We ran HSE06 ΔSCF on r2SCAN+rVV10 geometries on a surface Hf atom (bonded to 3 O and 4 F, and to N of the adsorbate; 2.1 Å below the adsorbate-free surface's top heavy atom) beside intact adsorbed NH3 on fluorinated monoclinic HfO2(-111), with 18.3 F per nm² (coverage 0.76 per nm²) (remark: its lab check passed, but had no case like this; the surface is metastable, as it has a lower form; its calibration, in a metal, may not carry over; a bond of the surface opens; less sure for a transition metal in a compound) and found that its Hf 4f7/2 binding energy (referenced to the vacuum level of the adsorbate-free surface, calibrated to one measured line) is 24.95 eV.